First-principles data

Calculations on NdRe2Ge2 (Imma) with r²SCAN yield a formation enthalpy of -0.5 eV/atom.
Calculations on RbK2Ag3P2 (R-3m) with perturbation theory (r2SCAN) yield a high-frequency dielectric constant ε∞ used in the AMSET calculation of 6.9.
With r²SCAN, we obtain for full-Heusler Pd2HfIn a volumetric mass density of 12.02 g/cm^3, an energy relative to competing phases of -25 meV atom⁻¹, an E_coh of 4.99 eV/atom and a D(EF) of 0.55 per eV per atom.
With the Bethe-Salpeter equation (on r2SCAN's bands), we obtain for Ba2MgGe2O7 (P-421m) a Bethe-Salpeter binding energy Eb of the first singlet exciton of 0.755 eV, a ΔEST of 262.7 meV, an oscillator strength f of the lowest-energy bright exciton, maximized over light polarization of 0.2 per nm³, a total oscillator strength of the first bright excitonic transition of 0.159 per nm³, an energy of the first non-dark singlet exciton relative to the lowest singlet of 0.000 meV and an E(first bright exciton) − E(S1) of 0.000 meV.
Calculations on Ti3GaN (Cmcm) (temperature: 300) with self-consistent phonons (a learned potential corrected by r2SCAN, on DFT's structure as the potential relaxed it when warm) yield a static ω_min in the supercell (SCPH, r2SCAN-corrected ML potential, T = 300 K) of 75 1/cm, a static ω of the softest cell-doubling phonon (T = 300 K, SCPH, r²SCAN-corrected ML potential) of 85 1/cm, a static frequency of the lowest Γ-point optical phonon at room temperature from SCPH with an r2SCAN-corrected potential of 138 1/cm, an anharmonicity measure σ including zero-point motion at room temperature from SCPH with an r2SCAN-corrected potential of 0.16, a volume at room temperature from SCPH with an r2SCAN-corrected machine-learned potential of 13.66 Å3/atom and a SCPH phonon free energy at room temperature using a machine-learned potential corrected to r2SCAN of 25.0 meV atom⁻¹.
With r2SCAN+rVV10, we obtain for Cu2HgGeSeS3 (Cm) a theoretical Eg of 0.2 eV.
Calculations on Zr5Sb3O (P63/mcm) (compare: mixture) with BEEF-vdW against the same mixture relaxed again yield an E(compound) − E(competing-phase mixture) in BEEF-vdW of 70 meV atom⁻¹.
Calculations on Ge2Te3 (C2/m) with r²SCAN yield an atomic volume of 39 Å3/atom.
Calculations on Sc4Sb3 (I-43d) with r2SCAN+rVV10 yield a maximum local magnetic moment of 0.47 Bohr magnetons, a magnetization of 0.21 T, a magnitude of the spin polarization at the Fermi level of 20 % and a FM stabilisation energy against the most favourable competing order of 21 meV per magnetic atom.
With r2SCANh, we obtain for magnesium zirconate (R-3) an atomic volume of 12 Å3/atom.
Calculations on SbTe2 (P-3m1) with Meep, on r2SCAN+D4 yield a wire-grid polarizer extinction ratio at 365 nm of 34.9 dB and a wire-grid transmission for the passed polarisation at 365 nm of 72 %.
With r²SCAN, we obtain for Ti5VFe4 (P4/mmm) a maximum local magnetic moment of 1.81 Bohr magnetons, a magnetization of 0.00 T, a magnitude of the spin polarization at the Fermi level of 0.00 % and a FM stabilisation energy against the most favourable competing order of -182 meV per magnetic atom.